LaMnSbO (P4/nmm, No. 129) by DFT (PBE) => calculated Eg (direct) 0.48 eV
cesium tetrachloromanganate(II) (I4/mmm, No. 139) by r2SCAN+U+rVV10 => calculated Eg (direct) 4.78 eV
YZnPO (R-3m, No. 166) by HSE06 hybrid DFT => calculated Eg (direct) 2.10 eV
pyr-iron trifluoride by r2SCAN+U => calculated Eg (direct) 3.60 eV
Ba2AlF7 (P42/m, No. 84) by HSE06 hybrid DFT => calculated Eg (direct) 8.64 eV